Crystal & Space group & System & Method & Remark & Result & observed \\
\hline
K$_{2}$Ag$_{4}$Co$_{2}$O$_{5}$ (potassium silver cobalt oxide) & P2$_{1}$/c, #14 & - & r2SCAN meta-GGA & - & largest atomic spin magnetic moment 2.480 Bohr magnetons & - \\
CrFeBr$_{6}$ (chromium iron bromide) & - & nanosheet, -0.8% biaxial strain in its plane & revPBE & not the ground state & largest atomic spin magnetic moment 3.797 Bohr magnetons & - \\
MgCoO$_{2}$ (magnesium cobalt oxide) & P3m1, #156 & - & DFT-LDA & - & largest atomic spin magnetic moment 2.470 Bohr magnetons & - \\
CdMnS2 & Cm & - & DFT (PBEsol) & - & largest atomic spin magnetic moment 4.061 Bohr magnetons & - \\
Zn$_{3}$FeBr$_{8}$ (zinc iron bromide) & - & nanosheet & HSE06 hybrid DFT & - & largest atomic spin magnetic moment 3.635 Bohr magnetons & - \\
Pb$_{3}$SnRu$_{2}$O$_{9}$ (lead tin ruthenium oxide) & P4/mmm, #123 & - & HSE03 & - & largest atomic spin magnetic moment 1.083 Bohr magnetons & - \\
Eu$_{2}$CoB$_{10}$ (europium cobalt boride) & Pbam, #55 & - & PBE+U & - & largest atomic spin magnetic moment 6.610 Bohr magnetons & - \\
NaNiZrO4 & Imma & - & PBE+U & - & largest atomic spin magnetic moment 1.410 Bohr magnetons & - \\
NaLiFe$_{2}$F$_{6}$ (sodium lithium iron fluoride) & Amm2, #38 & +1% uniaxial strain along [100] & DFT (PBEsol) & - & largest atomic spin magnetic moment 3.645 Bohr magnetons; strain energy per atom 0.086 meV per atom; uniaxial normal stress (compression negative) 0.684 GPa & - \\
CsRbVF$_{6}$ (cesium rubidium vanadium fluoride) & Cmcm, #63 & - & r2SCAN meta-GGA & - & largest atomic spin magnetic moment 0.960 Bohr magnetons & - \\
Ni$_{2}$GaGe$_{3}$ (nickel gallium germanide) & C222$_{1}$, #20 & - & DFT (PBE) & - & largest atomic spin magnetic moment 0.000 Bohr magnetons & - \\
SrCaFe$_{4}$O$_{8}$ (strontium calcium iron oxide) & Imm2, #44 & - & PBE+U & - & largest atomic spin magnetic moment 4.120 Bohr magnetons & - \\
CrNbS$_{2}$O$_{10}$ & P4, #75 & - & DFT (PBEsol) & - & largest atomic spin magnetic moment 2.345 Bohr magnetons & - \\
manganese chromite & F$\bar{4}$3m, #216 & on the lattice of MnAl2O4 & DFT (PBEsol) & - & largest atomic spin magnetic moment 4.251 Bohr magnetons & - \\
Cu$_{2}$CrF$_{6}$ (copper chromium fluoride) & P4$_{2}$/mnm, #136 & - & PBE+U & - & largest atomic spin magnetic moment 2.960 Bohr magnetons & - \\
vanadium ditelluride & - & nanosheet, on the lattice of MoTe2 & DFT-LDA & - & largest atomic spin magnetic moment 0.722 Bohr magnetons & - \\
Na$_{4}$Cr$_{3}$Fe$_{3}$O$_{12}$ (sodium chromium iron oxide) & F222, #22 & - & r2SCAN meta-GGA & - & largest atomic spin magnetic moment 3.920 Bohr magnetons & - \\
Gd2O3 & P6/mmm & - & DFT (PBEsol) & - & largest atomic spin magnetic moment 6.784 Bohr magnetons; total-energy difference E − E_P$\bar{3}$m1 192.9 meV per atom & - \\
CuZn2O3 & P3m1 & - & revPBE+D3 & - & largest atomic spin magnetic moment 0.045 Bohr magnetons & - \\
Ti$_{3}$VO$_{8}$ (titanium vanadium oxide) & C2/m, #12 & +3% uniaxial strain along [010], other dimensions held & DFT (PBEsol) & - & largest atomic spin magnetic moment 0.722 Bohr magnetons; strain energy per atom 12.71 meV per atom; uniaxial normal stress (compression negative) 13.16 GPa & - \\
LiCaTiH$_{6}$ (lithium calcium titanium hydride) & F$\bar{4}$3m, #216 & on the lattice of LiSrTiH6 & HSE06 hybrid DFT & - & largest atomic spin magnetic moment 0.744 Bohr magnetons & - \\
Cs3KMn2F12 & P-4m2 & - & r2SCAN meta-GGA & - & largest atomic spin magnetic moment 2.820 Bohr magnetons & - \\
VNbO$_{4}$ (vanadium niobium oxide) & P$\bar{4}$m2, #115 & - & r2SCAN meta-GGA & - & largest atomic spin magnetic moment 1.811 Bohr magnetons & - \\
rhodochrosite (MnCO3) & R-3c & - & revPBE & - & largest atomic spin magnetic moment 4.394 Bohr magnetons & ordered moment 5 μB (calcite, for Mn) \\